First-principles data

CuMnP2Se6 (C2, monoclinic) by r2SCAN+rVV10 -> band centre from the Fermi level (filled shells, Se 4p) -3.29 eV
potassium hafnium telluride KHf2Te4 (C2/m, monoclinic) by r2SCAN+rVV10 -> band centre from the Fermi level (filled shells, Te 5p) -3.43 eV
rubidium gadolinium silver telluride RbGdAgTe3 (Cmcm, orthorhombic) by r2SCAN+rVV10 -> band centre from the Fermi level (filled shells, Gd 4f) -4.84 eV, electrons per atom (filled shells, Te 5s) 1.8, band centre from the Fermi level (filled shells, Te 5s) -10.23 eV, electrons per atom (filled shells, Te 5p) 4.6, band centre from the Fermi level (filled shells, Te 5p) -1.58 eV
calcium gallium bismuth phosphide Ca2GaBiP (P21/m, monoclinic) by r2SCAN+rVV10 -> band centre from the Fermi level (filled shells, Bi 6p) -2.39 eV, electrons per atom (filled shells, P 3p) 4.6, band centre from the Fermi level (filled shells, P 3p) -2.58 eV
Sn3Se2S (Immm, orthorhombic) by r2SCAN+rVV10 -> band centre from the Fermi level (filled shells, S 3p) -3.89 eV
protactinium manganese iron phosphide PaMnFeP2 (I-4m2, tetragonal) by r²SCAN -> band centre from the Fermi level (filled shells, Fe 3d) -2.23 eV, electrons per atom (filled shells, P 3p) 3.4, band centre from the Fermi level (filled shells, P 3p) -5.17 eV
Y2Ni4AsP3 (P-4m2) by r²SCAN -> band centre from the Fermi level (filled shells, As 4p) -5.10 eV, electrons per atom (filled shells, P 3p) 3.8, band centre from the Fermi level (filled shells, P 3p) -4.79 eV
francium copper americium sulfide FrCuAmS3 (Cmcm, orthorhombic) by r2SCAN+rVV10 -> band centre from the Fermi level (filled shells, S 3p) -2.69 eV
U3Cu2Sb3 (P63/mmc) by r²SCAN -> band centre from the Fermi level (filled shells, Sb 5s) -9.81 eV, electrons per atom (filled shells, Sb 5p) 3.6, band centre from the Fermi level (filled shells, Sb 5p) -2.99 eV
Co2GeS4 (Fd-3m) by r²SCAN -> band centre from the Fermi level (filled shells, S 3p) -4.65 eV
ytterbium rhodium antimonide Yb4Rh7Sb6 (Im-3m, cubic) by r²SCAN -> band centre from the Fermi level (filled shells, Sb 5s) -10.32 eV, electrons per atom (filled shells, Sb 5p) 3.3, band centre from the Fermi level (filled shells, Sb 5p) -3.91 eV
scandium uranium telluride ScUTe3 (Cmcm, orthorhombic) by r2SCAN+rVV10 -> band centre from the Fermi level (filled shells, Te 5s) -11.44 eV, electrons per atom (filled shells, Te 5p) 4.5, band centre from the Fermi level (filled shells, Te 5p) -3.08 eV
La4AsTe3 (Cmmm, orthorhombic) by r2SCAN+rVV10 -> band centre from the Fermi level (filled shells, As 4p) -2.76 eV, electrons per atom (filled shells, Te 5s) 1.6, band centre from the Fermi level (filled shells, Te 5s) -12.12 eV, electrons per atom (filled shells, Te 5p) 4.4, band centre from the Fermi level (filled shells, Te 5p) -3.89 eV
NiTa8C4S8 (R-3m, rhombohedral) by r²SCAN -> band centre from the Fermi level (filled shells, S 3p) -4.16 eV
La4B2CI5 (C2/m) by r2SCAN+rVV10 -> band centre from the Fermi level (filled shells, I 5p) -4.39 eV
yttrium bismuth selenide Y3Bi2Se (Immm, orthorhombic) by r2SCAN+rVV10 -> band centre from the Fermi level (filled shells, Se 4p) -4.90 eV